Calculations on a complex of scandium replacing zirconium and nitrogen replacing oxygen in monoclinic zirconium dioxide (charge +1, spin 1/2, on the O site with 3 Zr at a mean 2.09 Å, about C1 symmetry, nucleus: Sc with 6 O at 2.06 to 2.27 Å and 1 N at 2.13 Å, part of the defect, 2.13 Å from the atom with the most spin) with HSE06 hybrid DFT (remark: transition-metal guests' couplings missed their lab check) yield an isotropic component of the ⁴⁵Sc hyperfine interaction of -6.73 MHz and a b(⁴⁵Sc) (where A_∥ = a + 2b) of 1.29 MHz.